Simulation summary

Sc4Zn3Al in R-3m, neutral Zn-on-Sc antisite (8-fold site), 32-atom cell, from the pure elements / PET-MAD-S 1.6 (machine-learned potential) / formation energy E_f: 0.92 eV
CaPt2B2C in #139, neutral carbon-on-boron antisite (C_B), 30-atom cell, from the pure elements / PET-MAD-S 1.6 (machine-learned potential) / formation energy E_f: 2.14 eV
beryllium cadmium zinc sulfide (Be2Cd2Zn3S7) in #8, neutral vacant beryllium site (Va_Be) (site 1 of 2), 42-atom cell, from the pure elements / LDA (remark: doubtful: it includes the strain energy of another functional's geometry) / formation energy E_f: 4.38 eV
intermetallic Ti2TaSn in #123, neutral vacant titanium site (Va_Ti), 32-atom cell, from the pure elements / PBEsol / formation energy E_f: 2.81 eV
NbMo4SSe9, neutral molybdenum-on-selenium antisite (Mo_Se) (site 2 of 5) in a sheet, 30-atom cell, from the pure elements / PET-OMat-S (machine-learned potential) / formation energy E_f: 4.68 eV
CdHg5Se2Te4 in #8, neutral native selenium interstitial (Se_i), 36-atom cell, from the pure elements / LDA (remark: doubtful: it includes the strain energy of another functional's geometry) / formation energy E_f: 1.14 eV
intermetallic Mg3Ru2Ga3 in #189, neutral vacant ruthenium site (Va_Ru), 24-atom cell, from the pure elements / WC (remark: doubtful: it includes the strain energy of another functional's geometry) / formation energy E_f: 0.84 eV
scheelite-type YVO4 in I41/a, neutral O interstitial, 24-atom cell, from the pure elements / r2SCAN / formation energy E_f: 1.88 eV
Ga4NPAs2 in P-4m2, neutral N interstitial, 32-atom cell, from the pure elements / PET-OMat-S (machine-learned potential) / formation energy E_f: 0.48 eV
intermetallic AuAg14Bi in #38, neutral vacant silver site (Va_Ag) (site 1 of 7), 32-atom cell, from the pure elements / r2SCAN / formation energy E_f: 0.88 eV
intermetallic CoAgAl2 in #225, neutral vacant silver site (Va_Ag), 32-atom cell, from the pure elements / r2SCAN / formation energy E_f: -1.29 eV
Mo3IrPtAl3 in R3, neutral Ir-on-Al antisite, 32-atom cell, from the pure elements / HSE06 (remark: doubtful: it includes the strain energy of another functional's geometry) / formation energy E_f: 0.15 eV
LaAl2Si2 in P-3m1, neutral La vacancy, 45-atom cell, from the pure elements / PET-OMat-S (machine-learned potential) / formation energy E_f: 3.49 eV
intermetallic ScHf3Ir12 in #123, neutral vacant iridium site (Va_Ir) (site 3 of 5), 32-atom cell, from the pure elements / r2SCAN / formation energy E_f: 2.78 eV
indium gallium aluminum antimonide (In3Ga2Al2Sb7) in #8, neutral vacant indium site (Va_In) (site 2 of 3), 42-atom cell, from the pure elements / HSE06 (remark: doubtful: it includes the strain energy of another functional's geometry) / formation energy E_f: 2.82 eV
Hf2TiTe6, neutral Hf vacancy in a sheet, 27-atom cell, from the pure elements / r2SCAN+SOC (remark: doubtful: it includes the strain energy of another functional's geometry) / formation energy E_f: 4.79 eV
SnGeSe2, neutral Sn vacancy (site 2 of 2) in a sheet, 32-atom cell, from the pure elements / PBEsol / formation energy E_f: 1.60 eV
intermetallic LaAg8Zn4 in #12, neutral interstitial carbon atom (C_i), 26-atom cell, from the pure elements / r2SCAN+D3(BJ)+SOC (remark: doubtful: it includes the strain energy of another functional's geometry) / formation energy E_f: 2.43 eV
intermetallic Sr14CaMg in #123, neutral magnesium-on-strontium antisite (Mg_Sr) (site 3 of 5), 32-atom cell, from the pure elements / r2SCAN / formation energy E_f: 0.16 eV
ZrNiCu4 in F-43m, neutral Zr vacancy, 24-atom cell, from the pure elements / r2SCAN+rVV10 / formation energy E_f: 4.23 eV
Cr8Co in I4/mmm, neutral C interstitial, 27-atom cell, Co-rich / PBEsol / formation energy E_f: 0.26 eV
hafnium zirconium tantalum sulfide (Hf2ZrTaS8) in #10, neutral zirconium-on-hafnium antisite (Zr_Hf) (site 1 of 2), 24-atom cell, from the pure elements / r2SCAN (remark: doubtful: it includes the strain energy of another functional's geometry) / formation energy E_f: 0.06 eV
aluminum hafnium zirconium carbide (Al4Hf2ZrC6) in #160, neutral vacant carbon site (Va_C) (site 1 of 6), 52-atom cell, from the pure elements / r2SCAN / formation energy E_f: 2.15 eV
intermetallic HfTi3Ga2 in #26, neutral titanium-on-gallium antisite (Ti_Ga) (next to 1 Hf and 8 Ti), 24-atom cell, from the pure elements / PBEsol / formation energy E_f: 1.74 eV